DFT results

With r²SCAN, we obtain for Fe7CoNi6 in P4/mmm, tetragonal a N(E) within ~0.4 eV of EF of 0.616 states/eV per atom, a spin polarization around the Fermi energy of -58.88 % and a maximum atom-resolved spin moment of 2.863 μ_B.

Calculations on a (110) slab of Hf2Ta3C5 in I4/mmm, tetragonal (9.1 Å thick film) with PBE yield a nearest-neighbor distance averaged over all atoms of 2.179 Å, a film thickness (nucleus to nucleus) of 7.018 Å and a shortest interatomic distance of 2.046 Å.